Calculated properties

[PBEsol] hydroxylated α-cristobalite SiO2(101) (single silanols, 4.9 OH/nm²), band of the O-H stretch of weakly hydrogen-bonded OH bonded to Si (the higher in wavenumber of 2 such; 2 modes per cell) at the reacting site before the step O-SiMe3* + WF6 → O-WF5* + SiMe3F (earlier: SiMe3(NMe2) binds at O-H and loses NMe2 as HNMe2), 1.6 nm² supercell (remark: not checked against measurements; rough, from few k-points): infrared intensity (per cell, summed over both in-plane directions) = 890 km/mol
[PBEsol] otherwise uncovered (001) face of silicon in its 2×1 reconstruction, band of the bend of SiH bonded to two Ge and Si (the lower in wavenumber of 2 such; one mode per cell) at the reacting site after the step SiH2* → SiH* + H* (bridging neighbouring atoms of two dimers in one row (Ge and Ge)), 2.4 nm² supercell (remark: not checked against measurements; the product may have lower forms; rough, from few k-points): infrared intensity (per cell, summed over both in-plane directions) = 2.8 km/mol